DFT results

| crystal | symmetry | system | functional | result |
|---|---|---|---|---|
| tetragonal Pd5AgP | P4/mmm | Cd_Ag defect, 1 in every 4 substituted | r2SCAN+SOC | near-Fermi-level density of states (DOS, window half-width ≈ 0.4 eV) 0.459 states/eV per atom |
| hexagonal SrAg3Al2 | P6/mmm | Pd_Ag defect, 1 in every 18 substituted | HSE06 | near-Fermi-level density of states (DOS, window half-width ≈ 0.4 eV) 0.380 states/eV per atom |
| fluorite-type PtAl2 | Fm-3m | W substituting for Pt, 1 in 8 | r²SCAN | near-Fermi-level density of states (DOS, window half-width ≈ 0.4 eV) 0.454 states/eV per atom |
| ZrTiIr2Co2Zn2 | P-4m2 | Ta substituting for Zr, 1 in 4 | HISS | near-Fermi-level density of states (DOS, window half-width ≈ 0.4 eV) 0.281 states/eV per atom |
| orthorhombic SrCu2Al3 | Cmcm | V_Sr (q = 0) defect, calculated in a cell of 24 atoms | r2SCAN+SOC | near-Fermi-level density of states (DOS, window half-width ≈ 0.4 eV) 0.299 states/eV per atom |
| tetragonal W2CoPt | I4/mmm | W_Pt (q = 0) defect, calculated in a cell of 36 atoms | PBEsol | near-Fermi-level density of states (DOS, window half-width ≈ 0.4 eV) 0.730 states/eV per atom |
| tetragonal Sr4YSe5 | I4/m | Sr_i (q = 0) defect, calculated in a cell of 30 atoms | mBEEF | near-Fermi-level density of states (DOS, window half-width ≈ 0.4 eV) 0.325 states/eV per atom |
| HfZrTi2N4 | R-3m | O substituting for N (next to 3 Hf and 3 Ti), 6.25% O | PBEsol | near-Fermi-level density of states (DOS, window half-width ≈ 0.4 eV) 0.378 states/eV per atom |
| tetragonal CaMnRuGe2 | I-4m2 | Cd_Ca defect, 1 in every 5 substituted | HSE06 | near-Fermi-level density of states (DOS, window half-width ≈ 0.4 eV) 0.314 states/eV per atom; spin polarization near E_F -5.75 %; total magnetization of the cell 16.6 μB; max. atomic spin moment m_s 3.981 μB |
| Ga2AlN2As | P3m1 | - | LDA | near-Fermi-level density of states (DOS, window half-width ≈ 0.4 eV) 0.126 states/eV per atom |
| HfZrMoN3 | P63mc | neutral Mo-on-Zr antisite, 48-atom cell | PBEsol | near-Fermi-level density of states (DOS, window half-width ≈ 0.4 eV) 0.468 states/eV per atom |
| Nb2V3Fe | R-3m | Zn substituting for Fe, 1 in 4 | HSE06 | near-Fermi-level density of states (DOS, window half-width ≈ 0.4 eV) 0.529 states/eV per atom |